Crystal & Symmetry & Case & Functional & Remark & Change in the work function from the clean surface's [eV] \\
\hline
hexagonal Ru & No. 194 & solute Co on the (0001) surface, unreconstructed, with the A step (close-packed, with a square microfacet), on the vicinal (01-19) surface with terraces 10.5 Å wide on average, between A and B steps in turn, one Co per 8.1 Å of step, with Co attached to the step as an adatom & PBEsol & converged only to about 0.04 eV & -0.02 \\
cubic Cu & No. 225 & adsorbed atomic B on the (100) surface, unreconstructed, with the step along [011], on the vicinal (9 -1 1) surface with terraces 11.4 Å wide, one B per 7.6 Å of step, with B in the terrace's middle, bonded to 4 Cu of the terrace and 1 Cu beneath the surface & PBEsol & converged only to about 0.04 eV & 0.15 \\
cubic Rh & No. 225 & solute Ag on the (111) surface, unreconstructed, with the B step (close-packed, with a triangular microfacet), on the vicinal (332) surface with terraces 12.3 Å wide, one Ag per 8.0 Å of step, with Ag in place of a step-edge Rh atom & PBEsol & converged only to about 0.04 eV & 0.00 \\
Ir & Fm-3m & solute Al on the (111) surface, unreconstructed, with the B step (close-packed, with a triangular microfacet), on the vicinal (332) surface with terraces 12.5 Å wide, one Al per 8.1 Å of step, with Al in place of a step-edge Ir atom & PBEsol & converged only to about 0.04 eV & -0.16 \\
cubic Al & No. 225 & solute In on the (111) surface, unreconstructed, with the B step (close-packed, with a triangular microfacet), on the vicinal (332) surface with terraces 13.1 Å wide, one In per 8.5 Å of step, with In as an adatom on the terrace, in an hcp hollow & PBEsol & converged only to about 0.04 eV & -0.05 \\
W & Im-3m & solute Sn on the (110) surface, unreconstructed, with the step along [1-11], on the vicinal (5 4 -1) surface with terraces 11.6 Å wide, one Sn per 8.2 Å of step, with Sn in place of a top-layer W atom at the step's foot & PBEsol & the guest largely left this site as it relaxed; converged only to about 0.04 eV & 0.03 \\